At the LDA level, a sheet of CoI₂ [P3̄m1, no. 164] (1-layer-thick film) shows a work function φ of 4.61 eV.
At the rev-vdW-DF2 level, a sheet of AlSb [R3̄m, no. 166] (2-layer-thick film) shows a work function φ of 4.35 eV. When AlSb (zincblende, F-43m) is measured, the work function is 4.86 eV.
According to PBE+D3(BJ), a sheet of Sc2SeTe2 [R-3m] (2 layers) has a work function φ of 5.08 eV.
According to r2SCAN, the (100) surface of WP2 [C2/m] (3.7 Å film) has a work function φ of 4.72 eV.
At the PBEsol level, the TaMo₂(001) surface [Cmcm, no. 63] (11.2 Å thin film) shows a work function φ of 4.61 eV.
At the revPBE level, a (100) film of W3Ge2Si4 (about 12 Å thick ({112} on the underlying tetragonal axes), with V for the outermost Si) shows a work function φ of 3.67 eV.
According to LDA, the RuCoGeSi(100) surface [P2₁, no. 4] (13.9 Å thin film) has a work function φ of 4.64 eV.
According to r2SCAN, the hexagonal PtSn(101̄0) surface (10.7 Å thin film) (remark: doubtful) has a work function φ of 4.52 eV.
At the PBEsol level, the (001) surface of Cu [Fm-3m] (14.3 Å film) shows a work function φ of 4.67 eV. Experiment gives the (001) surface of Cu (Fm-3m) a work function of 4.6 eV (single crystal, (001) face).
According to PBEsol, the AlCu(110) surface [P4/mmm, no. 123] (3.9 Å thin film) has a work function φ of 4.49 eV.
At the PBE level, the TaVC₂(110) surface [P4/mmm, no. 123] (8.7 Å thin film) shows a work function φ of 3.83 eV.
According to PBEsol, the CdCuS₂(112̄0) surface [P3m1, no. 156] (3.8 Å thin film) has a work function φ of 5.84 eV.